First-principles data

At the r2SCAN level, ordered Ta₀.₇₅Nb₀.₂₅C in Fmm2, No. 42 shows an a-axis length of 5.726 Å, a lattice parameter b of 6.097 Å, a unit-cell parameter c of 10.56 Å, a theoretical density of 12.32 g/cm3, an average nearest-neighbor distance of 2.265 Å and an average distance between Ta and its 6 nearest neighbours of 2.267 Å.
At the optB88-vdW level, the AgBaNaSe₄Sn(100) surface in I4̄, No. 82 (3.7 Å thick layer) shows a theoretical minimum direct band gap of 1.786 eV.
At the PBEsol level, a slab model of the (110) surface of GaSc₂Zn (about 9 Å thick, with aluminum in place of the outermost gallium) shows a theoretical E_gap of 0.00 eV.
According to r2SCAN, the (10-10) surface of Sr2Pt3Zn6 in P-62m (6.7 Å film) has an average nearest-neighbor distance of 2.604 Å, a film thickness t from the outermost nuclear positions of 4.642 Å and a shortest interatomic contact of 2.450 Å.